Computed values

- I4/m Nb5Se4(110) on Fm-3m Cu(110): r2SCAN+rVV10 work of separation 1.73 J/m^2, shortest nearest-neighbor distance across the interface 2.27 Å, contact potential difference -0.80 eV
- NbIr$_{3}$ (110) on top of NiSi$_{2}$ (110): r2SCAN+rVV10 work of separation 4.93 J/m^2, shortest nearest-neighbor distance across the interface 2.49 Å, contact potential difference 0.01 eV
- Cmmm Ta5B6(010) on C2/c GdNbO4(110): r2SCAN+rVV10 shortest nearest-neighbor distance across the interface 1.40 Å
- Sn (100)/rock salt-structured ScN (001) interface: r2SCAN+rVV10 separation between the metal and substrate slabs 2.60 Å
- MgGeN$_{2}$ (100) on top of Ca$_{2}$GeO$_{4}$ (100): r2SCAN+rVV10 work of separation 1.78 J/m^2, shortest nearest-neighbor distance across the interface 1.97 Å, interface dipole 2.65 eV
- WIr–InGaP$_{2}$ (110) interface: r2SCAN with HSE06 band edges (remark: this method failed its lab check) n-type SBH 0.86 eV, p-type SBH 0.88 eV
- NiGe(101)/Ge(111) interface with W substituted for Ni, 1.79×10¹⁴ atoms/cm²: HSE06 (remark: an idealized interface; the same calculation in r2SCAN failed its lab check) n-type SBH 0.59 eV, Schottky barrier height for holes 0.16 eV
- K$_{2}$S (111) on top of Ba$_{2}$PbO$_{4}$ (001): r2SCAN+rVV10 work of separation 0.49 J/m^2, shortest nearest-neighbor distance across the interface 2.52 Å, interface dipole -0.82 eV
- In-doped NiSi(212)/Si(001) interface (In on Si site), 1.69×10¹⁴ atoms/cm²: r²SCAN (remark: the contact is strongly strained; an idealized interface; this method failed its lab check) site energy w.r.t. the main interface site (substitutional, bulk-like Si) 1.31 eV, relative energy (Si site in the 7th atomic layer of Si vs. main interface site) 1.28 eV, energy for Si-site substitution in the third atomic layer of Si with respect to the main interfacial site 0.75 eV, energy change on moving the impurity from the main interface site to a substitutional site in the first silicon atomic layer 0.00 eV, energy change on moving the impurity from the main interface site to the Si site in the second atomic layer of NiSi 0.13 eV, relative energy ΔE at the substitutional Si site in the third atomic layer of NiSi (main interface site taken as zero) 0.10 eV
- rhombohedral GeTe (11$\bar{2}$0)/SrHfO$_{3}$ (010) heterostructure: r2SCAN+rVV10 with HSE06 band edges valence band offset E$_{v}$(film) − E$_{v}$(substrate) 3.30 eV, conduction band offset E$_{c}$(film) − E$_{c}$(substrate) -1.74 eV
- MgMoN$_{2}$ (10$\bar{1}$2)/CdSnP$_{2}$ (100) heterostructure: r2SCAN+rVV10 with HSE06 band edges valence band offset E$_{v}$(film) − E$_{v}$(substrate) 0.51 eV, conduction band offset E$_{c}$(film) − E$_{c}$(substrate) 0.59 eV
- crystalline Zr3TaN4 on amorphous HfO2 with 4.5 O/nm² between them: r²SCAN (remark: a learned potential made the glass) Φ$_{m}$,vac (separated metal slab) 5.593 eV